ordered YP0.2As0.8 (Immm) by PET-MAD-S 1.6 (machine-learned potential) → Hill-averaged shear modulus GH 54.74 GPa, VRH Young's modulus 133.2 GPa, ν_VRH 0.216, longitudinal acoustic velocity (polycrystalline average) 5.343 km s⁻¹, aggregate shear-wave velocity VS 3.215 km s⁻¹, Debye temperature from elastic constants 365.4 K
ZnSb2Te (R3m) by r2SCAN+D3(BJ) → Hill-averaged shear modulus GH 19.78 GPa, VRH Young's modulus 50.01 GPa, C11 77.39 GPa, C12 30.19 GPa, C13 18.43 GPa, C33 45.02 GPa
Fr2KScCl6 (Fm-3m) by PET-MAD-S 1.6 (machine-learned potential) → Hill-averaged shear modulus GH 9.55 GPa, VRH Young's modulus 24.66 GPa, C11 45.01 GPa, C12 6.94 GPa, C44 5.79 GPa, ν_VRH 0.291
CrTa4NbGe6 (P2/m) by PET-OMat-S (machine-learned potential) → Hill-averaged shear modulus GH 34.44 GPa, VRH Young's modulus 93.44 GPa, ν_VRH 0.357, longitudinal acoustic velocity (polycrystalline average) 3.911 km s⁻¹, aggregate shear-wave velocity VS 1.846 km s⁻¹, Debye temperature from elastic constants 236.6 K
MnAl2TiO6 (R3) by MACE-MPA-0 (machine-learned potential) (remark: not the ground state) → Hill-averaged shear modulus GH 86.29 GPa, VRH Young's modulus 225.1 GPa, C11 360.0 GPa, C12 173.8 GPa, C13 102.3 GPa, C33 279.9 GPa
ordered Mg0.25Zn0.75S0.5Se0.5 (Cmm2) by MACE-MPA-0 (machine-learned potential) → Hill-averaged shear modulus GH 25.59 GPa, VRH Young's modulus 67.07 GPa, ν_VRH 0.311, longitudinal acoustic velocity (polycrystalline average) 4.800 km s⁻¹, aggregate shear-wave velocity VS 2.516 km s⁻¹, Debye temperature from elastic constants 295.8 K
Rb2SrZn2S4 (C2/m), lattice fixed to that of Cs2SrZn2S4 by PBEsol → Hill-averaged shear modulus GH 12.31 GPa, VRH Young's modulus 30.47 GPa, ν_VRH 0.238, longitudinal acoustic velocity (polycrystalline average) 3.186 km s⁻¹, aggregate shear-wave velocity VS 1.868 km s⁻¹
BaMnWO6 (P312) by MACE-MPA-0 (machine-learned potential) → Hill-averaged shear modulus GH 36.20 GPa, VRH Young's modulus 95.61 GPa, C11 181.4 GPa, C12 83.16 GPa, C13 45.19 GPa, C33 120.0 GPa
Fe3NiN4 (P-43m) by PET-OMat-S (machine-learned potential) → Hill-averaged shear modulus GH 50.51 GPa, VRH Young's modulus 142.3 GPa, C11 311.6 GPa, C12 234.0 GPa, C44 60.22 GPa, ν_VRH 0.409
Sc2NbMo3 (R-3m) by PET-MAD-S 1.6 (machine-learned potential) → Hill-averaged shear modulus GH 58.39 GPa, VRH Young's modulus 154.0 GPa, C11 227.3 GPa, C12 111.7 GPa, C13 87.67 GPa, C33 245.3 GPa
Re3Si (Fm-3m) by SevenNet-l3i5 (machine-learned potential) → Hill-averaged shear modulus GH 56.47 GPa, VRH Young's modulus 158.4 GPa, C11 310.1 GPa, C12 250.3 GPa, C44 86.33 GPa, ν_VRH 0.402
Ru5Co3PtNi (P4mm) by MACE-MPA-0 (machine-learned potential) → Hill-averaged shear modulus GH 130.7 GPa, VRH Young's modulus 337.3 GPa, C11 448.9 GPa, C12 151.9 GPa, C13 210.3 GPa, C33 365.9 GPa